With rev-vdW-DF2, we obtain for an ordered monolayer of C6H6O (R-OH → RO* + H*, R = phenyl, H* on a surface anion) on clean (10-10) facet of GaN (4.06 molecules per nm², 2 per cell) (remark: this kind of calculation missed its lab check; such tilts were far too large) an average cant angle of the tails, measured from the surface normal of 46.5 deg.